First-principles data

## Si_3≡C• defect near the interface of SiO2 on the polar faces of 4H-SiC, 0.8 Å into the 4H-SiC from interface 2, the C face, (000-1), of 4H-SiC against SiO2, total charge 0, reaction: C-H → bare C + H on a nearby anion
HISS + transition-state theory with a kT/h prefactor results
remark: one path at one site in one model; the same calculation in HSE06 missed its lab check
log10 of the zero-point-corrected forward rate per second (at 125 °C): -21.7
log10 of the zero-point-corrected forward rate per second (at 400 °C): -7.3